formula & symmetry & method & result \\
\hline
CrMnFe6 & R-3m & DFT (r2SCAN) & on-site magnetic moment m_Cr -2.52 μ_B; on-site magnetic moment m_Mn 3.25 μ_B \\
CdPdGd & P$\bar{6}$2m & DFT (r2SCAN) & on-site magnetic moment m_Gd 7.16 μ_B \\
IrFrCl$_{6}$ & R$\bar{3}$m & r²SCAN+rVV10 & on-site magnetic moment m_Ir 0.90 μ_B; on-site magnetic moment m_Cl 0.11 μ_B \\
MoV$_{3}$S$_{8}$ & Cm & r²SCAN+rVV10 & on-site magnetic moment m_Mo 0.04 μ_B \\
CrCu$_{4}$Se$_{4}$ & I$\bar{4}$2m & DFT (r2SCAN) & on-site magnetic moment m_Cr 2.78 μ_B; on-site magnetic moment m_Se -0.10 μ_B \\
C$_{14}$H$_{12}$CoN$_{8}$ & P$\bar{1}$ & r²SCAN+rVV10 & on-site magnetic moment m_Co 2.40 μ_B \\
GaSr$_{6}$N$_{2}$ & C2/m & r²SCAN+rVV10 & on-site magnetic moment m_Ga 0.27 μ_B \\
CrMnFe2 & P4mm & DFT (r2SCAN) & on-site magnetic moment m_Cr -2.64 μ_B; on-site magnetic moment m_Mn 3.14 μ_B \\
rhombohedral KNa2PuCl6 & No. 146 & r²SCAN+U & on-site magnetic moment m_Pu 4.72 μ_B \\
SnCrMgCl$_{6}$ & Cc & r²SCAN+U+rVV10 & on-site magnetic moment m_Cr 3.44 μ_B \\
Co$_{3}$FeTi$_{2}$ & R$\bar{3}$m & DFT (r2SCAN) & on-site magnetic moment m_Ti -0.85 μ_B; on-site magnetic moment m_Fe 2.58 μ_B; on-site magnetic moment m_Co 1.56 μ_B \\
U$_{3}$Na$_{4}$S$_{8}$ & R$\bar{3}$m & r²SCAN+rVV10 & on-site magnetic moment m_U 1.92 μ_B \\
C$_{13}$H$_{11}$CuN$_{3}$O$_{2}$S & P$\bar{1}$ & r²SCAN+rVV10 & on-site magnetic moment m_Cu 0.68 μ_B \\
Ba4CuZn & P4/mmm & r²SCAN+rVV10 & on-site magnetic moment m_Cu 0.06 μ_B; on-site magnetic moment m_Zn 0.08 μ_B \\
Cr3Te2S2 & C2/m & DFT (r2SCAN) & on-site magnetic moment m_Te -0.17 μ_B; on-site magnetic moment m_S -0.11 μ_B \\
YCeNa$_{2}$Se$_{4}$ & P2/m & r²SCAN+rVV10 & on-site magnetic moment m_Ce 1.01 μ_B \\